Computed values

[r2SCAN+U] sodium strontium vanadium fluoride (NaSrVF6) (P212121): V/N = 14 Å3/atom
[AMSET (r2SCAN's bands fitted to HSE06's, without spin-orbit coupling)] sodium strontium phosphide (NaSrP) (P-62m), temperature: 300, bands: hse06, carriers: electrons, doping: 19: μ_n at 300 K from AMSET = 130 cm²/Vs, AMSET electron mobility along the second-best axis at 300 K = 105 cm²/Vs, POP share of the total electron scattering rate at 300 K (pure crystal) = 99 %, polar optical phonon scattering rate of electrons in the pure crystal at 300 K = 59.0 per ps, AMSET-calculated mobility at 300 K for an electron concentration of 10¹⁹ cm⁻³ = 161 cm²/Vs, electron conductivity σ_n at 300 K (10¹⁹ electrons/cm³, AMSET) = 258 S/cm
[GGA-PBEsol] alpha-Cu3V2O8 (P-1), temperature: 300: relative contribution of four-phonon processes to the scattering of heat-carrying modes at 300 K, from the Boltzmann transport equation with the PBEsol functional = 25.5 %, phonon mean free path at 50% cumulative lattice thermal conductivity at 300 K (BTE, PBEsol) = 3.7 nm
[r2SCAN+rVV10] bismuth indium selenide (Bi2InSe4) (R-3m): bulk modulus B_0 = 36 GPa
[r²SCAN] hafnium nickel arsenide (Hf4NiAs) (I422), (001) slab, NSP calculation: surface energy σ = 2.0 J/m^2
[r²SCAN] nickel copper silicide (Ni4Cu3Si) (I4/mmm): bulk modulus B_0 = 204 GPa
[r²SCAN] InSb2Te4 (R-3m): electrical resistivity due to phonon scattering at 300 K in the direction of highest conductivity, calculated with r²SCAN = 220.74 uOhm cm
[r2SCAN+D4] GeSiSe3 (P21/c), (110) surface: surface energy σ = 0.2 J/m^2
[r2SCAN+rVV10] SnTa2O6 (C2/c): magnetization M = 0.0 μ_B/atom
[r²SCAN] bismuth aluminum chromium oxide (Bi4Al7CrO18) (P2): max. atomic moment = 2.38 μ_B, J_s = 0.00 T, magnetic energy difference ΔE = E_other − E_FM (lowest-energy other order) = -1 meV per magnetic atom
[HSE] calcite-type ZnCO3: calculated minimum direct energy gap = 6.84 eV
[derived from AMSET without the carriers' screening of phonons (r2SCAN's bands fitted to HSE06's, with spin-orbit coupling), and from the phonons' Boltzmann equation (r2SCAN+rVV10)] CdGaSbTe (Pmn21), temperature: 300, bands: hse06, carriers: electrons, doping: 19: peak n-type ZT at 300 K with the calculated lattice thermal conductivity = 0.0339